Simulation summary

α-cristobalite SiO₂(101) surface with 4.9 single silanol groups per nm², band of the bend of CH bonded to two C (the 4th highest in wavenumber of 7 such; 2 modes per cell) at the reacting site after the step O-H* + SiPh(OMe)3 → O-SiPh(OMe)2* + MeOH, lateral cell size 1.6 nm² by r2SCAN+rVV10 (remark: such values missed their lab check in r2SCAN+rVV10; the product may have lower forms) => position of the band's lowest-lying mode in the harmonic approximation 994 cm-1, harmonic vibrational frequency of the band's highest mode 1020 cm-1
otherwise uncovered (001) face of silicon in its 2×1 reconstruction, band of the bend of SiH bonded to three Si (2 modes per cell) at the reacting site before the step Cl* + H* → HCl(g) (at the two atoms of one dimer (Si-Cl and Si-H)), lateral cell size 2.4 nm² by r2SCAN+rVV10 => position of the band's lowest-lying mode in the harmonic approximation 608 cm-1, harmonic vibrational frequency of the band's highest mode 621 cm-1
β-Si₃N₄(0001) with surface densities of 6.0 nm⁻² for NH₂ and 6.0 nm⁻² for NH, band of the antisymmetric N-H stretch of NH2 bonded to Si (2 modes per cell) at the reacting site after the step N-MoF5* + NH3 → N-MoF4(NH2)* + HF (earlier: MoF6 binds at N-H and loses F as HF; one surface proton had also moved), lateral cell size 1.5 nm² by r2SCAN+rVV10 (remark: such values missed their lab check in r2SCAN+rVV10; the product may have lower forms) => position of the band's lowest-lying mode in the harmonic approximation 3592 cm-1, harmonic vibrational frequency of the band's highest mode 3617 cm-1, harmonic infrared absorption frequency for surface-normal polarisation 3610 cm-1, harmonic IR band position for light polarized parallel to the surface 3601 cm-1